First-principles data

compound  space group  functional  remark  result  experiment
Sc2O3  R-3c  GGA-PBEsol  -  orientationally averaged electronic relative permittivity ε_r,∞ 4.827; n_avg (long-wavelength limit, mean over directions) 2.197; optical birefringence (extraordinary minus ordinary) -0.083  Sc2O3 (Ia-3): electronic permittivity 4 (square of refractive index), refractive index 1.88 (at 550 nm)
Na2TaNbS6  R3  GGA-PBE  doubtful  orientationally averaged electronic relative permittivity ε_r,∞ 11.82; n_avg (long-wavelength limit, mean over directions) 3.438  -